Calculated properties

formula  space group  case  theory  result  measured
InGaAlP₃  Imm2, No. 44  -  GGA-PBEsol  directionally averaged long-wavelength refractive index 3.170  -
Si₂As₂O  Cmc2₁, No. 36  -  GGA-PBEsol  directionally averaged long-wavelength refractive index 3.037  -
ScInN2  R-3m  -  GGA-PBEsol  directionally averaged long-wavelength refractive index 3.146  -
ordered AlP₀.₇₅As₀.₂₅  R3m, No. 160  -  GGA-PBEsol  directionally averaged long-wavelength refractive index 2.934; birefringence Δn (n_e − n_o) -0.001  -
ordered Al₀.₅Sc₀.₂₅In₀.₂₅N  R3̄m, No. 166  -  GGA-PBEsol  directionally averaged long-wavelength refractive index 2.766; birefringence Δn (n_e − n_o) 0.026  -
Ga₂AlP₂As  I4̄m2, No. 119  -  GGA-PBEsol  directionally averaged long-wavelength refractive index 3.268  -
BeSO₄  I4̄, No. 82  -  GGA-PBEsol  directionally averaged long-wavelength refractive index 1.554; birefringence Δn (n_e − n_o) 0.008  -
BPS₄  I4̄, No. 82  -  GGA-PBEsol  directionally averaged long-wavelength refractive index 2.572; birefringence Δn (n_e − n_o) -0.018  -
YScGaN₃  P3m1, No. 156  -  GGA-PBEsol  directionally averaged long-wavelength refractive index 3.138  -
MgGeN₂  R3̄m, No. 166  -  GGA-PBEsol  directionally averaged long-wavelength refractive index 2.495; birefringence Δn (n_e − n_o) -0.206  -
ZrSnS₄  I4̄, No. 82  -  GGA-PBEsol  directionally averaged long-wavelength refractive index 2.477  -
LiBePS4  I-4  -  GGA-PBEsol  directionally averaged long-wavelength refractive index 2.289; birefringence Δn (n_e − n_o) -0.003  -
diamond (C)  -  (001) biaxial strain, ε = +2%  GGA-PBEsol  directionally averaged long-wavelength refractive index 2.436; birefringence Δn (n_e − n_o) -0.058  unstrained C (diamond, Fd-3m): refractive index 2.417 (white light); unstrained C (graphite, P63/mmc): size of the birefringence 0.5 (single crystal)
BeZn2S3  P3m1  -  GGA-PBEsol  directionally averaged long-wavelength refractive index 2.411; birefringence Δn (n_e − n_o) 0.024  -
YScInN₃  P3m1, No. 156  -  GGA-PBEsol  directionally averaged long-wavelength refractive index 3.069  -